S on N's site next to a vacancy of N in wurtzite AlN (P63mc) (charge -1, spin 1/2, about C1 symmetry, nucleus: Al with 3 N at 1.94 to 1.97 Å, with the most spin) was studied in HSE06, where its ²⁷Al nuclear quadrupole coupling constant (NQCC) equals -5.34 MHz, its η equals 0.38, its spin density integrated over the atom's Voronoi cell equals 0.192 electrons, its integrated s spin density inside the atomic PAW sphere equals 0.038 electrons, its p-projected spin magnetization within the atom's PAW sphere equals 0.041 electrons and its Nd↑ − Nd↓ in the atom's PAW sphere equals 0.004 electrons. Within HSE06, Ga on Al's site next to interstitial Cu in alpha-Al2O3 (R-3c) (charge +3, spin 1, about C1 symmetry, nucleus: Al with 6 O at 1.80 to 1.99 Å and 1 Cu at 2.28 Å, 2.28 Å from the atom with the most spin) is found to have a ²⁷Al nuclear quadrupole coupling constant (NQCC) of -0.76 MHz, a η of 0.27, a spin density integrated over the atom's Voronoi cell of -0.007 electrons, an integrated s spin density inside the atomic PAW sphere of -0.001 electrons, a p-projected spin magnetization within the atom's PAW sphere of -0.002 electrons and a Nd↑ − Nd↓ in the atom's PAW sphere of -0.001 electrons. Within HSE06, the F–Al complex (F_O–Al_Sn) in tetragonal rutile O2Sn (charge +1, spin 1/2, about Cs symmetry, nucleus: Al with 5 O at 1.85 to 2.04 Å, part of the defect, 2.04 Å from the atom with the most spin) is found to have a ²⁷Al nuclear quadrupole coupling constant (NQCC) of 8.04 MHz, a η of 0.23, a spin density integrated over the atom's Voronoi cell of -0.009 electrons, an integrated s spin density inside the atomic PAW sphere of -0.002 electrons, a p-projected spin magnetization within the atom's PAW sphere of -0.004 electrons and a Nd↑ − Nd↓ in the atom's PAW sphere of -0.002 electrons. The N–Al complex (N_O–Al_Si) in HfO4Si (No. 141) (charge +1, spin 1/2, about C1 symmetry, nucleus: Al with 3 O at 1.69 to 1.71 Å and 1 N at 1.94 Å, part of the defect, 1.94 Å from the atom with the most spin) was studied in DD-PBE0 on HSE06 geometries (remark: this charge is never the stable one), where its ²⁷Al nuclear quadrupole coupling constant (NQCC) equals 13.6 MHz and its spin density integrated over the atom's Voronoi cell equals 0.001 electrons. Within HSE06, the Hf–Al complex (Hf_Y–Al_Y) in bixbyite O3Y2 (charge 0, spin 1/2, on the Y site with 6 O at a mean 2.28 Å and the Y site with 6 O at a mean 2.28 Å, about C1 symmetry, nucleus: Al with 4 O at 1.81 to 1.88 Å, part of the defect, 3.37 Å from the atom with the most spin) is found to have a ²⁷Al nuclear quadrupole coupling constant (NQCC) of 14.0 MHz, a η of 0.24, a spin density integrated over the atom's Voronoi cell of 0.003 electrons, an integrated s spin density inside the atomic PAW sphere of 0.002 electrons and a p-projected spin magnetization within the atom's PAW sphere of 0.001 electrons. Within r2SCAN on HSE06 geometries, the Ti–Al complex (Ti_Mg–Al_Mg) in MgO (No. 225) (charge 0, spin 3/2, about C2v symmetry, nucleus: Al with 6 O at 1.91 to 1.99 Å, part of the defect, 3.0 Å from the atom with the most spin) is found to have a ²⁷Al nuclear quadrupole coupling constant (NQCC) of 2.41 MHz and a spin density integrated over the atom's Voronoi cell of 0.013 electrons. Al on Si's site next to N on O's site in Si2N2O (Cmc21) (charge 0, spin 1, about C1 symmetry, nucleus: Al with 4 N at 1.78 to 1.88 Å, part of the defect, 1.88 Å from the atom with the most spin) was studied in PBEsol on HSE06 geometries, where its ²⁷Al nuclear quadrupole coupling constant (NQCC) equals 9.58 MHz and its spin density integrated over the atom's Voronoi cell equals -0.002 electrons.